With r2SCAN, we obtain for an O atom (bonded to 2 In and 1 Ga; 2.33 Å from the defect) at an O vacancy holding two H (charge +2; as one H on metal and a hydroxyl; the missing O was bonded to 3 In and 1 Zn; nearest metals In at 1.8 Å, Zn at 2.0 Å, In at 2.4 Å, In at 2.6 Å and Ga at 3.5 Å) in amorphous InGaZnO4 (remark: such values missed their lab check; a learned potential made the glass; includes a lasting rearrangement of the glass) a ¹⁷O quadrupole coupling C_Q (eQV_zz/h) of 6.52 MHz and an EFG tensor asymmetry of 0.23.